{"formula": "diamond cubic Si", "sg": "Fd-3m", "case": "(001) surface, 10.9 Å film, hydrogen-capped", "measured": "bulk Si (diamond, Fd-3m): smallest direct gap = 3.4 eV (approximate)", "xc": "HSE06@PBE", "computed minimum vertical band gap [eV]": 1.821}
{"formula": "cobalt disilicide (CoSi2)", "sg": "R-3m, #166", "case": "Si_Co^× defect, 24-atom supercell at -2.25% equibiaxial strain parallel to (111), Si-rich growth conditions", "xc": "GGA-PBEsol", "formation enthalpy [eV]": 0.92}
{"formula": "tantalum niobium nitride (Ta2Nb3N5)", "sg": "C2, #5", "xc": "PET-OMat-S (machine-learned potential)", "mean atomic volume [A^3/atom]": 11.1}
{"formula": "intermetallic W3Mo4(110) surface", "sg": "C2/m, #12", "case": "12.9-Å-thick slab", "xc": "r2SCAN meta-GGA", "E_vac − E_F [eV]": 4.39}
{"formula": "Ge9Si", "sg": "Cm, #8", "case": "V_Ge^× defect (site 2 of 9), supercell size: 30 atoms", "xc": "DFT-LDA", "avg. 1NN radial relaxation around the defect (+ outward, − inward) [angstrom]": -0.460, "maximum host-atom displacement Δr_max [angstrom]": 0.481}
{"formula": "Ruddlesden-Popper barium orthostannate(001) surface", "sg": "I4/mmm, #139", "case": "19.9-Å-thick slab", "xc": "r2SCAN+D3(BJ)", "E_vac − E_VBM [eV]": 3.91}
{"formula": "cobalt nickel silicide (Co2NiSi6)", "sg": "P-3m1, #164", "xc": "GGA-PBE", "electronic density of states near the Fermi level (within about 0.4 eV) [states/eV per atom]": 0.243}
{"formula": "SnSTe", "sg": "P3m1, #156", "xc": "r2SCAN+D3(BJ)", "lattice parameter a [angstrom]": 3.886, "lattice constant c [angstrom]": 12.56, "density ρ [g/cm3]": 5.628, "mean NN distance [angstrom]": 2.728, "mean spacing of neighbouring layers [angstrom]": 6.280}
{"formula": "Ga6P3Sb2As", "sg": "C2, #5", "xc": "r2SCAN+SOC", "remark": "doubtful: it includes the strain energy of another functional's geometry", "ΔH_f [eV atom⁻¹]": -0.36}
{"formula": "Sn2SiGe", "sg": "Imm2, #44", "xc": "GGA-PBE", "ΔH_f [eV atom⁻¹]": 0.11}
{"formula": "Cd6SeS5", "sg": "Cm, #8", "xc": "r2SCAN meta-GGA", "ΔH_f [eV atom⁻¹]": -0.81}
{"formula": "indium gallium aluminum phosphide (InGaAlP3)", "sg": "P3m1, #156", "case": "(11-20)-oriented surface, 5.9-Å-thick slab", "xc": "GGA-PBE", "remark": "doubtful: it includes the strain energy of another functional's geometry", "surface formation energy [J/m2]": 0.77}
{"formula": "intermetallic ZnAg3", "sg": "P63/mmc, #194", "case": "Cu_Zn defect, Cu doping level: 25%", "xc": "r2SCAN meta-GGA", "electronic density of states near the Fermi level (within about 0.4 eV) [states/eV per atom]": 0.281}
{"formula": "intermetallic MnCoAl2", "sg": "P4/mmm, #123", "xc": "GGA-PBEsol", "magnetization M [μB per atom]": 0.51}
{"formula": "TiPtSi", "sg": "Pnma", "case": "In substituting for Si, 1 in 8", "xc": "r2SCAN+SOC", "remark": "doubtful: it includes the strain energy of another functional's geometry", "energy of substitution [eV]": 2.34}
{"formula": "SiGe(100) surface", "sg": "C2/m, #12", "case": "12.8-Å-thick slab passivated with hydrogen", "xc": "GGA-PBEsol", "E_vac − E_VBM [eV]": 4.50}
{"formula": "strontium copper nickel arsenide (SrCuNiAs2)", "sg": "I-4m2, #119", "case": "(100)-oriented surface, 6.2-Å-thick slab", "xc": "GGA-PBE", "electronic density of states near the Fermi level (within about 0.2 eV) [states/eV per atom]": 0.559}
{"formula": "HgSbS3", "sg": "P-1, #2", "xc": "PBE+D3(BJ)", "electron effective mass [m0]": 0.22}
{"formula": "Cr2TiS4", "sg": "C2/m", "case": "(001) surface, 10.6 Å film", "xc": "AM05", "magnetization M [μB per atom]": 0.40}
{"formula": "niobium tungsten molybdenum sulfide (Nb2WMoS8)", "sg": "Pmm2, #25", "case": "Ta_Mo defect, 1 of 4 replaced", "xc": "PBE+D3(BJ)", "lattice parameter a [angstrom]": 3.241, "length of lattice vector b [angstrom]": 11.95, "lattice constant c [angstrom]": 5.623, "mean distance between the dopant and its 6 nearest neighbours [angstrom]": 2.454, "volumetric strain based on volume per atom [%]": 0.613}
{"formula": "intermetallic Au2AgSn(001) surface", "sg": "Cmcm, #63", "case": "12.3-Å-thick slab", "xc": "GGA-PBEsol", "remark": "doubtful", "electronic density of states near the Fermi level (within about 0.2 eV) [states/eV per atom]": 0.310}
{"formula": "magnesium zinc fluoride (MgZn3F8)", "sg": "Immm, #71", "xc": "GGA-PBEsol", "mean atomic volume [A^3/atom]": 11.5}
{"formula": "PbGeCl4", "sg": "Pmn21, #31", "xc": "revTPSS", "direction-averaged hole mass m_h (harmonic mean) [m0]": 2.314}
{"formula": "Cu2WS4", "sg": "P-42m", "case": "sheet, 4 layers", "xc": "HSE06 hybrid DFT", "E_vac − E_VBM [eV]": 6.41}